First-principles data

- surface-chlorinated monoclinic HfO2(-111) (Cl coverage: 9.2 atoms/nm²), ligand transfer Cl* + HI → I* + HCl, which hands I to a top Hf atom (originally bonded to 4 O and 3 Cl), lateral cell area of 1.31 nm²: r2SCAN+rVV10 (remark: includes the strain of a crowded layer; the saddle may be that of another motion) Bader charge of the reacting Hf atom at the transition state 2.55 e, Bader charge of the reacting Cl atom at the transition state -0.29 e, Bader charge of the reacting H atom at the transition state 0.32 e, Bader charge of the reacting I atom at the transition state -0.53 e